DFT results

ordered Zr0.25Ti0.75O2 in P2/m, monoclinic, under biaxial strain of -3% in the (100) plane
functional: DFT (PBEsol)
computed band gap: 2.0 eV